Computed values

formula; system; method; remark; Bader atomic charge q(Mo) in the electronic ground state [e]; QTAIM charge of Mo in the presence of the core hole, including the hole's charge [e]; range (max − min) of Mo 3d5/2 shifts over like atoms in the initial-state approximation [eV]
uncovered (110) face of molybdenum; "surface Mo atom (bonded to 10 Mo, and to Al of the adsorbate; 0.1 Å below the adsorbate-free surface's top heavy atom; one of 2 alike) beside reacted AlMe2(OiPr) (split into C4H10AlO (on Mo) and CH3 (on Mo)), coverage 0.89 per nm²"; r²SCAN on r²SCAN+rVV10 geometries; other products may be lower; -0.41; -0.87; 0.32